Formula, Symmetry, System, Functional, Result
Cu3Au-type MgPt3, -, -, GGA-PBEsol, density of states within about 0.2 eV of the Fermi level 0.866 states/eV per atom; mean Fermi velocity 4.516 10⁵ m/s
Ga3 Nb5(101), "I4/mcm, no. 140", 9.0 Å film, r2SCAN+SOC, density of states within about 0.2 eV of the Fermi level 0.840 states/eV per atom
TaNbMo2, Cmm2, "(010) surface, 9.2 Å film", r2SCAN+SOC, density of states within about 0.2 eV of the Fermi level 0.826 states/eV per atom
Fe1 Ir2 Ti3, "P4/mmm, no. 123", -, HSE12, density of states within about 0.2 eV of the Fermi level 0.298 states/eV per atom
Sc2ZrCoCu2Al3, Amm2, "(010) surface, 17.0 Å film", HSE06, density of states within about 0.2 eV of the Fermi level 0.557 states/eV per atom
Mn2 S6 Ta1, "C2/m, no. 12", "two-dimensional structure, 1 layer", r2SCAN+rVV10, density of states within about 0.2 eV of the Fermi level 0.356 states/eV per atom; spin polarisation near the Fermi level -59.27 %; largest spin moment on one atom 2.821 μB
Ba2 Cu1 Zn1(010), "Amm2, no. 38", 14.0 Å film, GGA-PBEsol, density of states within about 0.2 eV of the Fermi level 0.842 states/eV per atom
Ir1 Ru1(110), "I41/amd, no. 141", 5.4 Å film, r²SCAN, density of states within about 0.2 eV of the Fermi level 1.147 states/eV per atom